Simulation summary

* SnMoS2Se2 in P2/m, #10: rev-vdW-DF2 ΔHf -0.43 eV/atom
* LaOI in P4/nmm, #129: PBE+D3(BJ) ΔHf -3.02 eV/atom
* LaBi3 in Pm-3m: TPSS average DOS within approximately ±0.2 eV of the Fermi level 0.568 states/eV per atom
* W2TiMoSe8 in Pmm2, #25, ε_biax = -1% in the (010) plane: PBE+D3(BJ) calculated energy band gap 0.00 eV
* PtSiCSn in P3m1, #156: PET-OMat-S (machine-learned potential) mean atomic volume 16.8 Å³/atom
* 2H-SiC in P63mc, at 15 GPa: PBE total (electronic + ionic) dielectric constant 10.3; vs experimental value: SiC (phase not stated) at ambient pressure: static permittivity = 9.8 (approximate)
* SnSiO4 in Cmmm, -0.5% uniaxial strain along [001]: rigid-ion Morse (force field) mean atomic volume 10.1 Å³/atom
* TaAs in P63/mmc: PBE average DOS within approximately ±0.2 eV of the Fermi level 0.296 states/eV per atom, mean Fermi velocity ⟨vF⟩ 3.778 10⁵ m/s, arithmetic mean of the Voigt and Reuss shear moduli 101.4 GPa, aggregate Young's modulus Y (VRH) 254.2 GPa
* HfZrTi2S8 in P3m1, #156: PET-MAD-S 1.6+D3(BJ) (machine-learned potential) ΔHf -1.72 eV/atom
* GeSb2S4, nanosheet: PW91 (remark: doubtful) ionisation energy 5.11 eV
* ZrSiC2 in P63mc, #186: r2SCAN mean atomic volume 13.3 Å³/atom
* A-type Sc2O3: WC calculated energy band gap 3.35 eV; vs experimental value: Sc2O3 (bixbyite, Ia-3): band gap = 6.3 eV